formula & symmetry & case & functional & remark & result \\
\hline
BiCdCsBr6 & #149 & aluminum on the cadmium site, 1 in 6 & AM05 & - & net magnetic moment of the simulation cell (spin only) 1 μ_B; largest atomic spin magnetic moment 0.207 μ_B \\
double perovskite YSr2SbO6 & - & chlorine on the oxygen site (site 3 of 3), 1 in 24 & MS-B86bl & - & net magnetic moment of the simulation cell (spin only) 0.999 μ_B; largest atomic spin magnetic moment 0.279 μ_B \\
copper metasilicate (CuSiO3) & #51 & tin on the silicon site, 1 in 6 & rVV10 & not the ground state; doubtful: two programs disagree under rVV10 & net magnetic moment of the simulation cell (spin only) 6 μ_B \\
MoBr3 & Pmmn & I substituting for Br (site 1 of 4), 1 in 24 & DFT (LDA) & - & net magnetic moment of the simulation cell (spin only) 0.000 μ_B; largest atomic spin magnetic moment 1.691 μ_B \\